{"formula": "a-InGaZnO₄ cooled at a rate of 3 × 10¹² K/s", "case": "O atom (neighbours Ga at 1.88 Å (which has 4 O), Ga at 1.92 Å (3 O), Zn at 1.98 Å (4 O), Zn at 2.19 Å (4 O); 2.12 Å from the defect) at an O vacancy (charge 0; the missing O was bonded to 1 In, 1 Ga and 1 Zn; nearest metals Ga at 1.5 Å, Zn at 1.8 Å, In at 1.8 Å, In at 3.4 Å and Zn at 3.4 Å), spectrum broadened by 1 eV, photon energies calibrated using the experimental ZnO peak", "xc": "r²SCAN with a full core hole", "remark": "not checked against measurements; a learned potential made the glass", "peak cross-section of the O K-edge absorption (1st of 3 peaks) [Mb]": 0.97, "peak cross-section of the O K-edge absorption (2nd of 3 peaks) [Mb]": 1.10, "peak cross-section of the O K-edge absorption (3rd of 3 peaks) [Mb]": 0.68}